Crystal; Space group; Theory; Compression modulus [GPa]
InCo₈Zr₃; P3m1; PBEsol; 188
LaY₆SbO₁₂; R-3; SevenNet-0 (machine-learned potential); 124
VW2GeSi5; I4mm; PBEsol; 208
HgCd₃S₄; Amm2; r²SCAN; 60